Q: What does r2SCAN+rVV10 give for the reaction Si-C + CH3OH → Si-OCH3 + H-C of one molecule with one Si-C bond in a-SiBCN containing 8 at.% H (Si28B24N54C8H10 cell) (at one 1.9 Å bond picked as typical, with the attacked Si bonded to 3 N and 1 C, and the leaving C to 2 B and 2 Si at angles of 99°, 107° and 119° to the bond, at the transition state) (remark: the glass is a bond-switching model; other bonds change too; the highest of 2 saddles)?
A: The Bader charge on the attacked Si atom is 2.99 e, the Bader effective charge of the departing C atom is -2.51 e, the net Bader charge on the reacting molecule's O is -1.34 e and the Bader charge q(H) of the transferred atom is 0.38 e.

Q: What does RPBE//r2SCAN+rVV10 give for the reaction N(surface) + 3 HF(g) → 3 F(surface) + NH3(g) on originally bare NbN(100) in which 10.3 N per nm² were replaced by 3 F apiece (0.78 nm² cell) (remark: not checked against measurements; a rebuilt layer, which a real surface needn't reach; the slab may be too thin)?
A: The average ΔE of reaction over the coverage range from zero to the present coverage is -1.82 eV and the mean reaction energy between 7.7 nm⁻² and this coverage is 0.34 eV.

Task: estimate the r2SCAN with semicore states result for an O atom (bonded to 3 In and 1 Zn at 2.03 to 2.22 Å) in amorphous 3:1:1 indium-gallium-zinc oxide (defect-free, quenched sample 8) (remark: such values missed their lab check; a learned potential made the glass).
Answer: C_Q(¹⁷O) 2.30 MHz

Task: estimate the LAK on r2SCAN geometries result for an O atom (bonded to 1 Ga and 3 Zn at 1.88 to 2.09 Å) in amorphous Ga-Zn oxide (Ga:Zn = 1:2) (defect-free, quenched sample 6) (remark: such values missed their lab check; a learned potential made the glass).
Answer: C_Q(¹⁷O) 1.53 MHz

Task: estimate the r2SCAN ΔSCF result for a Ga atom (neighbours O at 1.88, 1.89 and 1.98 Å; H at 1.55 Å; nearest metal Ga at 3.02 Å; 1.55 Å from the defect) at interstitial H (charge -1; as H on metal; nearest metals Ga at 1.6 Å, Ga at 3.3 Å, Ga at 3.4 Å, Ga at 3.5 Å and Ga at 3.5 Å) in amorphous Ga-Zn oxide (Ga:Zn = 2:1) (remark: not checked against measurements; a learned potential made the glass; usually not the lowest form at this charge; without the cell's charged background, about 0.2 eV higher per unit of positive charge).
Answer: Ga 2p BE shift vs. mean Ga BE of the defect-free film 0.10 eV

Task: estimate the rev-vdW-DF2 result for interstitially dissolved F in the subsurface region of TiSi(210) terminated by Si and Ti (axes b < c < a, 1.0 F atoms/nm², most stable site 2.15 to 4.3 Å deep).
Answer: smallest of the three fluorine vibration frequencies in the rigid-lattice approximation 323 cm-1, middle of the three vibrational frequencies of F (host atoms fixed) 350 cm-1 and F vib. freq. (fixed host, max. of 3 modes) 400 cm-1

Q: What does DFT (r2SCAN) give for interstitial N (N_i) diffusion in tantalum hemicarbide (Ta2C) in #164 (at the highest saddle for diffusion within the (001) plane, N next to 3 Ta)?
A: The net Bader charge of nitrogen is -1.56 e and the N Bader volume is 10.1 Å³.

Task: estimate the ωB97M-V/SMD//B3LYP-D4 result for the reaction of SiH(SiH3)F-SiH3 with H2O2/HCl in water (Si-Si bond oxidation, silicon cluster model) (3 further explicit waters, etchant at 1 mol/L, its parts already together, multistep oxidation) (remark: this method missed its lab check).
Answer: electronic energy of the reactant complex relative to the isolated reactants -39.9 kJ/mol, electronic energy of TS1 (Si–O bond formation and H transfer) relative to the separated reactants 14.1 kJ/mol, E_elec rel. to isolated reactants (INT, adduct) 13.6 kJ/mol, electronic energy of the second transition state relative to the separated reactants (2 Si-O bonds form, Si-Si breaks, O-O breaks and H transfer) 41.7 kJ/mol and electronic energy of the product complex relative to the isolated reactants -574.2 kJ/mol

Q: What does DFT (PBEsol) give for a single W adatom at an A step (with a square microfacet) of Re(0001) (remark: the same calculation in r2SCAN+rVV10 missed its lab check on barriers)?
A: The E_a for hopping on the upper terrace is 0.515 eV, the migration barrier along the step bottom, by hopping is 0.889 eV, the step-descent barrier by hopping, from the upper step edge is 1.464 eV, the Ehrlich–Schwoebel barrier for hopping (step-descent saddle energy minus terrace saddle energy) is 1.052 eV, the descent saddle-point energy for the exchange mechanism, relative to the upper-edge adsorption site is 0.682 eV and the step-edge (Ehrlich–Schwoebel) barrier for interlayer exchange, descent saddle minus terrace saddle is 0.270 eV.

Task: estimate the binary-encounter-Bethe (BEB) theory on G0W0 levels//ωB97X-D3(BJ) result for gaseous ZrCl2(OMe) (name: dichloro(methoxo)zirconium) (remark: not checked against measurements).
Answer: ⟨σ_ion v⟩ for Maxwellian electrons at kT_e = 2 eV 6.1e-16 m³/s, ⟨σ_ion v⟩ for Maxwellian electrons at kT_e = 3 eV 4.2e-15 m³/s, ⟨σ_ion v⟩ for Maxwellian electrons at kT_e = 5 eV 2.5e-14 m³/s and ⟨σ_ion v⟩ for Maxwellian electrons at kT_e = 10 eV 1.2e-13 m³/s

Task: estimate the harmonic transition-state theory on RPBE//rev-vdW-DF2 result for the step 1,3-cyclohexadiene* → cyclo[CH2CHCHCHCHCH]* + H* on Mo(110) bearing a precoverage of 1.8 CH2CHCHCH2 per nm² (1.12 nm² cell, chd: 1,3-cyclohexadiene) (remark: the layer has a lower arrangement that the search missed; may be too fast, as any rise to the separated fragments isn't counted).
Answer: log10(k_f/s⁻¹) at 200 °C 11.5, log10(k_f/s⁻¹) at 300 °C 11.8 and log10(k_f/s⁻¹) at 400 °C 12.1

Q: What does PBEsol on HSE06 geometries give for the (Al_Zr–Sc_Zr) defect complex in monoclinic zirconia in #14 (charge -1, spin 1/2, about C1 symmetry, nucleus: Zr with 7 O at 2.06 to 2.31 Å, 4.01 Å from the atom with the most spin) (remark: this charge is never the stable one; the isotropic part lacks core polarization)?
A: The ⁹¹Zr anisotropic hyperfine coupling constant b (A∥ = a + 2b) is -0.23 MHz.

Task: estimate the r2SCAN+rVV10 result for the band of the rock of CH3 bonded to Si (mixed with the antisymmetric Si-C stretch of CH3 bonded to Si; the 2nd highest in wavenumber of 3 such; 2 modes per cell) at the reacting site before the step O-SiMe3* + AlMe3 → O-AlMe2* + SiMe4 (earlier: SiMe3(NMe2) binds at O-H and loses NMe2 as HNMe2) on α-cristobalite SiO2(101) surface with 4.9 single silanol groups per nm² (1.6 nm² cell) (remark: such values missed their lab check in r2SCAN+rVV10).
Answer: ν̃_harm of the band's lowest-wavenumber component 758 cm-1 and ω_harm (highest mode of the band) 768 cm-1

Task: estimate the optB88-vdW//rev-vdW-DF2 result for the reaction CuCl* → Cu* + Cl* on Al/Cu-terminated θ-CuAl2(101) (remark: the same calculation in rev-vdW-DF2 missed its lab check; it probably has a faster way to split).
Answer: E_TS − E_IS, with the adsorbed reactant as initial state 0.05 eV and apparent activation energy relative to the gas-phase reactant -3.39 eV

Q: What does r2SCAN ΔSCF on r2SCAN+rVV10 geometries give for a C atom (bonded to H and 2 C, and to Si of the surface) of intact adsorbed Pt(MeCp)Me3 on bare β-Si3N4(0001) (coverage 0.67 per nm²) (remark: its lab check passed, but had no case like this; the surface is metastable, as it has a lower form; partly dissociated, with a bond stretched by over 18%; at best metastable, as a reacted form is lower)?
A: The binding energy E_b of the carbon 1s level with respect to the vacuum level of the surface without adsorbates (calibrated to one measured line) is 289.82 eV.

Task: estimate the PBEsol on r2SCAN+rVV10 geometries result for perovskite CaTiO3 with 1 Bi and 1 Na both substituting for Ca per 8 formula units (lowest arrangement found, stress-free, space group Pm, pseudocubic axes a ≤ b ≤ c) (remark: not checked against measurements).
Answer: site-averaged aa component of the Na Born effective charge tensor 1.12 e, average Z*_bb(Na) 1.18 e, mean Born effective charge Z*_cc of Na 1.05 e, site-averaged aa component of the Ti Born effective charge tensor 6.95 e, average Z*_bb(Ti) 6.82 e and mean Born effective charge Z*_cc of Ti 6.70 e

Task: estimate the RPBE result for H diffusion in bulk bcc Nb (remark: the same calculation in r2SCAN missed its lab check).
Answer: activation energy of diffusion, E_a, with any defect formation energy included 0.15 eV

Q: What does ωB97X-D3(BJ) give for the gas-phase ligand-exchange reaction GaH2(C2H5) + BH3 → GaH3 + BH2CH2CH3?
A: The reaction entropy change ΔS at 298 K and a pressure of 1 bar is 5.0 J/(mol K) and the ΔZPE_rxn is -0.6 kJ/mol.

Task: estimate the optB88-vdW//rev-vdW-DF2 result for the reaction Pt(acac)2(g) + 2 Al(CH3)3(g) → Pt(s) + 2 Al(acac)(CH3)2(g) + 1/2 C2H4(g) + CH4(g) (acac: acetylacetonate) (remark: this method missed its lab check, putting depositions too far uphill).
Answer: electronic reaction energy ΔE_r -5.78 eV, Gibbs free energy change at 200 °C for gaseous reactants and products each at 1 bar -5.80 eV, Gibbs free energy change at 300 °C for gaseous reactants and products each at 1 bar -5.81 eV and Gibbs free energy change at 400 °C for gaseous reactants and products each at 1 bar -5.82 eV

Task: estimate the DFT (r2SCAN) result for a Ga atom (bonded to 5 O; 3.32 Å from the defect) at interstitial H (charge -1; as a hydroxyl; nearest metals Ga at 2.4 Å, Zn at 2.5 Å, Ga at 2.8 Å, In at 2.8 Å and Zn at 3.0 Å) in amorphous 1:4:1 indium-gallium-zinc oxide (remark: such values missed their lab check; a learned potential made the glass; metals trap two of the electrons, and in HSE06 such forms are almost never as stable as charge +1).
Answer: C_Q (e²qQ/h) of ⁷¹Ga -12.1 MHz and asymmetry parameter η of the electric field gradient tensor 0.70

Task: estimate the harmonic transition-state theory on rev-vdW-DF2 result for the cleavage of adsorbed SiH3CH3 to adsorbed SiH2CH3 plus adsorbed H on Ni/Si-terminated NiSi(111) precovered to 1.9 dmap per nm² (1.54 nm² cell, dmap: 1-dimethylamino-2-propoxide) (remark: this method missed its lab check on clean surfaces' barriers; the layer has a lower arrangement that the search missed; the saddle has no imaginary mode on a rigid slab; the barrier may be too low, as DFT didn't follow the whole path; any barrier to entering the layer is left out).
Answer: log10 of the reactive uptake coefficient at 300 °C, excluding site blocking by the layer -1.4

Q: What does HSE06 at r2SCAN's lattice give for Mg on Si's site in 4H-SiC in P63mc (4H polytype, charge 0, C3v symmetry, local vibrational mode: the 3rd highest of 3, mostly of atoms other than the defect's Mg, degenerate, in a phonon gap) (remark: its lab check passed, but had no case like this)?
A: The harmonic mode frequency ω (96-site supercell, Brillouin zone sampled at one point) is 638 cm-1.

Task: estimate the PBEsol on rescaled r2SCAN geometries result for a pair of substitutional manganese (replacing ruthenium) and interstitial oxygen atoms in ruthenium (Ru) in #194 (96-site supercell, 2.81 Å apart, sharing 3 host neighbours, O beside 4 Ru) (remark: not checked against measurements; the functionals find different magnetic states; may not be converged with the k-mesh).
Answer: pair binding energy (positive when binding is favorable) -0.034 eV

Task: estimate the DFT (r2SCAN) result for V-doped β-Ga2O3 (C2/m, 8.33% of Ga sites substituted, 3.2×10²¹ cm⁻³) (periodic array of neutral dopants, site beside 6 O, at the undoped r2SCAN lattice, no spin-orbit coupling) (remark: not checked against measurements).
Answer: spin magnetic moment per dopant atom 2 Bohr magnetons, local magnetic moment of V 1.85 Bohr magnetons and magnetic moment on the neighbours of V -0.03 Bohr magnetons